Formula  Symmetry  Functional  Remark  Result
IF5  Cmc21  GLLB-SC  -  theoretical Eg 7.53 eV
ZnHgSSe  P3m1  HSEsol  -  theoretical lowest direct bandgap 1.190 eV
rhombohedral TiV₂MoO₆  R3  MS-PBEl  doubtful  theoretical Eg 0.00 eV
K2ZrTaS6  Fm-3m  r2SCAN  -  V/N 24.1 Å^3/atom